Simulation summary

Calculations on Ag2B2TeS2Se [C2] (+1.2% biaxial strain in the (001) plane) with PBEsol yield a softest optical mode frequency at q = 0 (negative if unstable) of 41.79 cm-1, a relative permittivity ε_r (electronic contribution, averaged over directions) of 9.941 and a static refractive index n(0) averaged over directions of 3.153.